First-principles data

[revPBE] CaSi (space group F-43m, #216): near-Fermi-level density of states (DOS, window half-width ≈ 0.2 eV) = 3.347 states/eV per atom, mean carrier speed at the Fermi energy = 1.216 10⁵ m/s
[DFT (PBEsol)] cubic LaCoO3 (space group Pm-3m, #221), external pressure of 3 GPa: near-Fermi-level density of states (DOS, window half-width ≈ 0.2 eV) = 0.794 states/eV per atom, spin polarisation of the electronic states near the Fermi level = -78.16 %, maximum atom-resolved spin moment = 1.163 Bohr magnetons
[EAM (force field)] MoFe2Al (space group I4/mmm, #139) (remark: doubtful): B0 = 147 GPa
[MACE-MPA-0 (machine-learned potential)] Ag2PdO2 (space group Immm, #71), biaxially strained by +3.6% in the (001) plane, cell otherwise fixed: total energy per atom referenced to zero strain = 22.92 meV per atom, ⟨σ∥⟩ (tension positive) = 6.491 GPa
[DFT (PBEsol)] SnSi2O6 (space group C2, #5), fixed GeSi2O6 cell: average nearest-neighbor distance = 1.659 Å, average nearest-neighbor distance at the 4-coordinate Sn site = 1.933 Å
[DFT (PBE)] NiCuAl4 (space group P4/mmm): crystal density = 4.034 g cm⁻³, average nearest-neighbor distance = 2.475 Å, lattice parameter along the a axis = 4.130 Å, unit cell dimension c = 5.555 Å, average nearest-neighbor distance at the 10-coordinate Ni site = 2.530 Å
[DFT (PBEsol)] BaSrHfSnO6 (space group P4/nmm): effective mass of electrons = 0.31 m0
[DFT (PBE)] B6N5P (space group Cm), -1.2% biaxial strain in the (001) plane: lattice parameter along the a axis = 9.902 Å, b lattice parameter = 2.633 Å, unit cell dimension c = 6.470 Å, crystal density = 3.398 g cm⁻³, average nearest-neighbor distance = 1.596 Å, smallest first-neighbour distance of phosphorus = 1.792 Å
[SevenNet-0 (machine-learned potential)] Hf2Nb3N5 (space group I4/mmm, #139): B0 = 291 GPa
[DFT (r2SCAN)] Ba2ZrTiO6 (space group Fm-3m, #225), +0.5% [110] uniaxial strain: total energy per atom referenced to zero strain = 0.287 meV per atom, σ_uniaxial (tensile > 0) = 1.339 GPa
[DFT (r2SCAN)] SnSi4C5 (space group P3m1, #156): directionally averaged hole effective mass (harmonic mean) = 0.588 m0
[DFT (PBE)] ScInN2 (space group R-3m), +1% biaxial strain in the (0001) plane, other dimensions held: lowest Γ-point phonon frequency excluding acoustic modes (imaginary reported as negative) = 92.90 1/cm, relative permittivity εr (electronic contribution, averaged over directions) = 10.15, directionally averaged long-wavelength refractive index = 3.185
[DFT (PBE)] cubic KMnF3, spin-restricted: calculated energy gap = 0.00 eV
[DFT (PBE)] HfZrTi2O8 (space group Pm, #6), (001) biaxial strain, ε = -1%: total energy per atom referenced to zero strain = 2.280 meV per atom, ⟨σ∥⟩ (tension positive) = -2.915 GPa
[r²SCAN+rVV10] BaSrHf2O6 (space group P4/mmm, #123), (001) biaxial strain, ε = +1.5%: total energy per atom referenced to zero strain = 7.496 meV per atom, ⟨σ∥⟩ (tension positive) = 5.782 GPa
[DFT (PBEsol)] GaAs (space group F-43m, #216), fixed GaP cell: calculated energy gap = 1.05 eV [measured: unstrained GaAs (cubic, F-43m): band gap 1.42 eV (direct)]